Calculated properties

titanium trialuminide (Al3Ti) [I4/mmm] (stoichiometric, D0_22 structure) was studied in RPBE + transition-state theory with r2SCAN vibrations (remark: the same calculation in r2SCAN missed its lab check on diffusion in compounds), where its in-plane (basal) diffusion activation energy Q of Al at 300 °C (net atomic transport, not tracer) equals 2.90 eV, its log10 of the mass-transport (not tracer) diffusion coefficient of Al in cm²/s at 100 °C in the basal plane equals -40.0, its log10 of the mass-transport (not tracer) diffusion coefficient of Al in cm²/s at 300 °C in the basal plane equals -26.3 and its log10 of the mass-transport (not tracer) diffusion coefficient of Al in cm²/s at 400 °C in the basal plane equals -22.5.